Calculated properties

At the HSE06 level, the vacancy-Sc pair (V_C–Sc_Si) in 4H-SiC (lowest-energy configuration for each charge state) (remark: not checked against measurements) shows a (1+/0) defect level above the top of the valence band of 1.52 eV, a dε(+1/0)/dP, referenced to the VBM of -1 meV/GPa and a rate of change with pressure of EC − ET for the (+1/0) level of 3 meV/GPa.

According to HSE06, a C-for-B substitution (C_B) in h-BN (P63/mmc) (spin state with total moment 0 μB for defect charge +1 and 1 μB for defect charge 0) has a (1+/0) defect level above the top of the valence band of 3.62 eV and a (1+/0) defect level below the bottom of the conduction band of 1.92 eV.

According to HISS, a Ni-for-Zn substitution (Ni_Zn) in sphalerite ZnTe (spin state with total moment 2 μB for defect charge 0 and 1 μB for defect charge -1) (remark: this method missed its lab check) has a (0/1−) defect level above the top of the valence band of 1.06 eV and a (0/1−) defect level below the bottom of the conduction band of 1.57 eV.

At the G0W0 from r²SCAN + r²SCAN relaxation energies level, an Er-for-Be substitution (Er_Be) in wurtzite BeO (remark: the host's gap may be too narrow; not converged with the cell's size; not checked against measurements; 4f levels left out) shows a (0/1−) defect level above the top of the valence band of 9.03 eV.

According to DD-RSH-CAM + a hydrogenic model with r²SCAN's band mass, an Ag interstitial defect (Ag_i) in hexagonal InN (remark: an unsure finite-size correction; a lower state may be missing; less sure for a partly filled d or f shell; this method missed its lab check) has a (1+/0) defect level above the top of the valence band of 0.68 eV and a (1+/0) defect level below the bottom of the conduction band of 0.00 eV.

At the G0W0 from r²SCAN + r²SCAN relaxation energies level, an As interstitial defect (As_i) in ordered Sc0.125Al0.875N (Cm) (atomically ordered alloy) (remark: a lower state may be missing; the host's gap may be too narrow; not converged with the cell's size; not checked against measurements) shows a (0/1−) defect level above the top of the valence band of 3.41 eV.

At the dielectric-dependent range-separated hybrid r²SCAN level, silicon adatom on a single layer of MoSi2N4 in vacuum, with no substrate (remark: such values missed their lab check) shows a (1+/0) defect level above the top of the valence band of 0.93 eV, a (1+/0) defect level below the bottom of the conduction band of 1.91 eV, an ε(+1/0) vs. vacuum of -5.09 eV, a (0/1−) defect level above the top of the valence band of 2.62 eV, a (0/1−) defect level below the bottom of the conduction band of 0.23 eV and an ε(0/-1) vs. vacuum of -3.40 eV.

According to r²SCAN+rVV10, an adatom of Te on free-standing monolayer 2H-WSe2 (remark: such values missed their lab check) has a (0/1−) defect level above the top of the valence band of 1.87 eV, a (0/1−) defect level below the bottom of the conduction band of -0.17 eV and an ε(0/-1) vs. vacuum of -3.47 eV.

According to r²SCAN+rVV10 with HSE06 band edges, a Pt-for-Mo substitution (Pt_Mo) in hexagonal MoTe2 (remark: spin-orbit coupling matters here, and is left out; less sure for a partly filled d or f shell; a charge may not be stable) has a (2+/1+) defect level above the top of the valence band of 0.07 eV, a (2+/1+) defect level below the bottom of the conduction band of 1.12 eV, a (1−/2−) defect level above the top of the valence band of 1.06 eV and a (1−/2−) defect level below the bottom of the conduction band of 0.13 eV.

According to r2SCAN, Ir on Ga's site in zinc-blende GaP (F-43m) (net spin 1 μB at charge +1 and 0 μB at charge 0) (remark: the spin is unsure; this method missed its lab check) has a (1+/0) defect level above the top of the valence band of 0.51 eV and a (1+/0) defect level below the bottom of the conduction band of 1.33 eV.

According to HISS, an Al-for-Si substitution (Al_Si) in zircon (ZrSiO4) (spin state with total moment 1 μB for defect charge 0 and 0 μB for defect charge -1) (remark: the same atoms are lower as another defect; this method missed its lab check) has a (0/1−) defect level above the top of the valence band of 1.22 eV and a (0/1−) defect level below the bottom of the conduction band of 6.19 eV.

According to r2SCAN, one additional In atom in a densified amorphous SiO2 network (averaged over cells with only the lowest-energy site of each counted) (remark: not checked against measurements; the glass is a bond-switching model) has a (3+/1+) defect level above the top of the valence band of 0.69 eV and a (1+/0) defect level above the top of the valence band of 5.13 eV.

According to DD-RSH-CAM, a Be-for-Hf substitution (Be_Hf) in ordered Hf0.5Zr0.5O2 (Cmmm) has a (2+/1+) defect level above the top of the valence band of 1.79 eV and a (2+/1+) defect level below the bottom of the conduction band of 4.73 eV.

According to DD-RSH-CAM, a Pt-for-Y substitution (Pt_Y) in YAl3N4 (Cm) (atomically ordered alloy) (remark: spin-orbit coupling matters here, and is left out; less sure for a partly filled d or f shell) has a (2+/1+) defect level above the top of the valence band of 0.90 eV, a (2+/1+) defect level below the bottom of the conduction band of 3.36 eV, a (1+/0) defect level above the top of the valence band of 1.76 eV, a (1+/0) defect level below the bottom of the conduction band of 2.49 eV, a (0/1−) defect level above the top of the valence band of 2.49 eV and a (0/1−) defect level below the bottom of the conduction band of 1.77 eV.

According to r2SCAN, the Ca-C pair (Ca_Hf–C_O) in monoclinic HfO2 (P21/c) (lowest-energy configuration for each charge state) (remark: the pair may not be bound; its two charges lie on unlike sites or axes; not checked against measurements) has a (1−/3−) defect level above the top of the valence band of 2.91 eV, a dε(-1/-3)/dP, referenced to the VBM of 18 meV/GPa and a rate of change with pressure of EC − ET for the (-1/-3) level of -13 meV/GPa.

According to HSE06, the Zr-F pair (Zr_La–F_O) in hexagonal La2O3 (lowest-energy configuration for each charge state) (remark: not checked against measurements) has a (2+/1+) defect level above the top of the valence band of 4.64 eV, a dε(+2/+1)/dP, referenced to the VBM of 4 meV/GPa and a rate of change with pressure of EC − ET for the (+2/+1) level of 1 meV/GPa.

At the r²SCAN with HSE06 band edges level, Mn on Al's site in GaAl7N8 (Cm) (an ordered alloy, on the 4b site with 4 N neighbours at a mean 1.89 Å) (remark: less sure for a partly filled d or f shell; the host's gap may be too narrow; this method missed its lab check) shows a (2+/1+) defect level above the top of the valence band of 1.12 eV, a (2+/1+) defect level below the bottom of the conduction band of 4.11 eV, a (1+/0) defect level above the top of the valence band of 1.71 eV, a (1+/0) defect level below the bottom of the conduction band of 3.52 eV, a (0/1−) defect level above the top of the valence band of 2.65 eV and a (0/1−) defect level below the bottom of the conduction band of 2.57 eV.

According to r2SCAN, a S-on-Zn antisite (S_Zn) in cubic ZnS (lowest-energy configuration for each charge state) (remark: not checked against measurements) has a (0/1−) defect level above the top of the valence band of 1.50 eV, a dε(0/-1)/dP, referenced to the VBM of 10 meV/GPa and a rate of change with pressure of EC − ET for the (0/-1) level of 49 meV/GPa.

At the HISS level, the P-P pair (P_Ge–P_Ge) in diamond-cubic Ge (spin state with total moment 1 μB for defect charge +1 and 0 μB for defect charge 0) (remark: the pair isn't bound at some charges; this method missed its lab check) shows a (1+/0) defect level above the top of the valence band of 0.49 eV and a (1+/0) defect level below the bottom of the conduction band of 0.57 eV.

At the DD-RSH-CAM level, an Ag interstitial defect (Ag_i) in normal spinel MgAl2O4 (remark: a lower state may be missing; less sure for a partly filled d or f shell; an unsure finite-size correction; the carriers may be the host's own; a charge may not be stable; the host's gap may be too wide; this method missed its lab check) shows a (5+/3+) defect level above the top of the valence band of 0.68 eV and a (5+/3+) defect level below the bottom of the conduction band of 8.55 eV.

According to HISS, Ge on Ga's site next to a vacancy of Ga in wurtzite GaN (P63mc) (net spin 2 μB at charge 0 and 1 μB at charge -1) (remark: this method missed its lab check) has a (0/1−) defect level above the top of the valence band of 1.89 eV and a (0/1−) defect level below the bottom of the conduction band of 2.17 eV.

At the r2SCAN level, the H-Mg pair (H_i–Mg_C) in cubic diamond (C) (spin state with total moment 1 μB for defect charge 0 and 0 μB for defect charge -1) (remark: this method missed its lab check) shows a (0/1−) defect level above the top of the valence band of 1.66 eV and a (0/1−) defect level below the bottom of the conduction band of 2.70 eV.

According to HSE06, Re on Ti's site in Pb2ZrTiO6 (R3m) (remark: spin-orbit coupling matters here, and is left out; less sure for a partly filled d or f shell; a charge may not be stable; the host's gap is unsure) has a (2+/1+) defect level above the top of the valence band of 1.99 eV, a (2+/1+) defect level below the bottom of the conduction band of 1.93 eV, a (1+/0) defect level above the top of the valence band of 2.15 eV and a (1+/0) defect level below the bottom of the conduction band of 1.77 eV.

According to r²SCAN+rVV10, paired Hf_Mo and O_S substitutionals at adjacent sites in free-standing monolayer 2H-MoS2 (remark: such values missed their lab check) has a (1+/0) defect level above the top of the valence band of -0.24 eV, a (1+/0) defect level below the bottom of the conduction band of 2.01 eV, an ε(+1/0) vs. vacuum of -6.40 eV, a (0/1−) defect level above the top of the valence band of 0.78 eV, a (0/1−) defect level below the bottom of the conduction band of 0.99 eV and an ε(0/-1) vs. vacuum of -5.38 eV.